Computed values

Al3NiZr2(11-23) slab (R-3m), treated as non-magnetic by DFT-PBEsol => surface energy γ 1.96 J/m²
Ag2CdGeSe4 (I-4), (110) surface by DFT (r2SCAN) (remark: perhaps lowered by a distortion) => surface energy γ 0.40 J/m²
Sc2SiTe4(100) slab (C2/m) by r2SCAN+rVV10 (remark: may be polar) => surface energy γ 0.47 J/m²
Be2Ta3(210) slab (P4/mbm) by DFT (r2SCAN) => surface energy γ 2.99 J/m²
Ba2CaIrO6 (Fm-3m), (110) surface by DFT (r2SCAN) => surface energy γ 1.14 J/m²
HgLaSn2(212) slab (P4/mmm) by DFT (r2SCAN) => surface energy γ 0.69 J/m²
CoFe6(11-20) slab (R-3m) by DFT (r2SCAN) => surface energy γ 2.58 J/m²
CuGa3P2Se2(100) slab (Fmm2) by DFT (r2SCAN) => surface energy γ 0.62 J/m²
Bi2OSe2(001) slab (P4/nmm) by r2SCAN+rVV10 => surface energy γ 0.28 J/m²
imiterite (Ag2HgS2), (001) slab by r2SCAN+rVV10 (remark: perhaps lowered by a distortion) => surface energy γ 0.51 J/m²
Cd3In2Se6 (R3), (10-10) surface by r2SCAN+rVV10 => surface energy γ 0.53 J/m²
CsTe5Tl(110) slab (Cmcm) by r2SCAN+rVV10 => surface energy γ 0.24 J/m²
Be2P4PbSi(123) slab (I-4) by DFT (r2SCAN) => surface energy γ 0.91 J/m²
O2TeY2(20-1) slab (C2/c) by DFT (r2SCAN) => surface energy γ 0.82 J/m²
Ba2BiNbO6(11-20) slab (R-3) by DFT (r2SCAN) => surface energy γ 0.47 J/m²
INaNiO6(0001) slab (P312), treated as non-magnetic by r2SCAN+U (remark: may be polar) => surface energy γ 0.91 J/m²